| Formula | Symmetry | System | Theory | net spin moment [Bohr magnetons per atom] |
|---|---|---|---|---|
| VCsBr3 | P63/mmc, No. 194 | - | DFT-PBEsol | 0.60 |
| Ni3Ta | I4/mmm, No. 139 | using the TaGa3 cell parameters | DFT-r2SCAN | 0.02 |
| PdNi | I41/amd, No. 141 | using the NiCu cell parameters | DFT-PBEsol | 0.50 |
| TaCoNiAl | P4mm | on the lattice of TaRuNiAl | DFT-PBE | 0.18 |
| TaVCO | P-6m2, No. 187 | using the VTaCN cell parameters | DFT-r2SCAN | 0.14 |
| AlVNAs | P3m1, No. 156 | - | DFT-r2SCAN | 0.52 |
| SnV3 | Pm-3n, No. 223 | using the V3Ge cell parameters | optB86b-vdW | 0.00 |
| NiAl | R-3m, No. 166 | using the AlCu cell parameters | DFT (LDA) | 0.00 |
| VHf2N3 | I4/mmm, No. 139 | - | DFT-PBE | 0.25 |
| Al5MoAgTi | P4/mmm, No. 123 | - | DFT-PBE | 0.08 |
| TiNiGe | F-43m | on the lattice of TiPtGe | r2SCAN+rVV10 | 0.00 |